Calculated properties

We ran PET-OMAD-S (machine-learned potential) on BaSrN2Cl (P-1) and found that its formation energy per atom is -1.3 eV per atom.

When Ba4Ge2SeS7 (P1) is calculated with PBEsol+D3(BJ) (remark: doubtful: it includes the strain energy of another functional's geometry), the formation energy per atom is -1.7 eV per atom.

When BaPdLi2 intermetallic (R-3m) is calculated with r2SCAN, the formation energy per atom is -0.2 eV per atom.

When cesium potassium indium chloride (CsK2InCl6) (R3) is calculated with SG4 (remark: doubtful: it includes the strain energy of another functional's geometry), the formation energy per atom is -1.6 eV per atom.

When zirconium molybdenum selenide (ZrMoSe4) (C2/m) is calculated with r2SCAN (remark: doubtful: it includes the strain energy of another functional's geometry), the formation energy per atom is -1.0 eV per atom.

When IrNi7 intermetallic (Fm-3m) is calculated with PBEsol, the formation energy per atom is 0.0 eV per atom.

When MgZr2Zn intermetallic (P4/mmm) is calculated with PBEsol, the formation energy per atom is -0.1 eV per atom.

When Rb2SBr4 (I4/mmm) is calculated with LDA, the formation energy per atom is -1.3 eV per atom.

When InGa3S2Se4 (P1) is calculated with HSE06, the formation energy per atom is -0.7 eV per atom.

We ran HSE06 on rubidium cesium potassium fluoride (RbCsK3F5) (Cm) and found that its formation energy per atom is -2.7 eV per atom.

When Rb2TlInBr4 (P2/m) is calculated with r2SCAN+SOC, the formation energy per atom is -1.5 eV per atom.

When Ta2CO (P3m1) is calculated with r2SCAN, the formation energy per atom is -0.9 eV per atom.

When barium calcium yttrium oxide (BaCaY4O8) (F-43m) is calculated with r2SCAN, the formation energy per atom is -3.6 eV per atom.

When barium hafnium lead oxide (BaHfPb2O6) (P4mm) is calculated with SevenNet-l3i5 (machine-learned potential) (remark: doubtful: it relaxed to a cell whose proportions differ from the given one's by over 8%), the formation energy per atom is -2.1 eV per atom.

We ran PBEsol on chromium indium boride (Cr2InB2) (Cmmm) and found that its formation energy per atom is -0.2 eV per atom.

We ran r2SCAN+rVV10 on strontium zinc aluminum silicide (SrZn2AlSi) (Imm2) and found that its formation energy per atom is -0.4 eV per atom.

We ran PBEsol on Li2SrPbP2 (P-3m1) and found that its formation energy per atom is -0.6 eV per atom.

We ran MACE-MPA-0 (machine-learned potential) on In4N2PAs (R3m) and found that its formation energy per atom is 0.1 eV per atom.

When gallium scandium aluminum nitride (GaScAl3N5) (P1) is calculated with HSE06, the formation energy per atom is -1.3 eV per atom.

We ran PBEsol on TaRhCu2 intermetallic (I-4m2) and found that its formation energy per atom is -0.2 eV per atom.

We ran LDA on Al2TaNbSe8 (Immm) and found that its formation energy per atom is -0.6 eV per atom.

When TiV2Ru (Immm) is calculated with r2SCAN, the formation energy per atom is -0.4 eV per atom.

When lithium tantalum sulfide (Li3TaS4) (P-43m) is calculated with HSE06, the formation energy per atom is -1.3 eV per atom.

When In4BAs5 (Imm2) is calculated with SevenNet-l3i5 (machine-learned potential), the formation energy per atom is -0.1 eV per atom.

We ran r2SCAN-L on calcium iridium aluminum silicide (CaIrAl4Si2) (P4/mmm) and found that its formation energy per atom is -0.6 eV per atom.

We ran LDA on Mg2Cd3Se2Te3 (Imm2) (remark: doubtful: it includes the strain energy of another functional's geometry) and found that its formation energy per atom is -0.6 eV per atom.

When copper thorium antimonide (Cu2ThSb2) (P-3m1) is calculated with PET-OMat-S (machine-learned potential), the formation energy per atom is -0.4 eV per atom.

When Ga4SnSb2Se (I-42m) is calculated with SevenNet-l3i5+D3(BJ) (machine-learned potential), the formation energy per atom is -0.1 eV per atom.

We ran WC on silver cadmium aluminum sulfide (AgCd2AlS4) (I-42m) (remark: doubtful: it includes the strain energy of another functional's geometry) and found that its formation energy per atom is -0.7 eV per atom.

When rubidium magnesium hydride (Rb2MgH4) (I4/mmm) is calculated with WC, the formation energy per atom is -0.4 eV per atom.

When Li2HgSiSe4 (I-42m) is calculated with r2SCAN, the formation energy per atom is -0.8 eV per atom.

When gallium aluminum arsenide (GaAl3As4) (P-3m1) is calculated with PBEsol, the formation energy per atom is -0.2 eV per atom.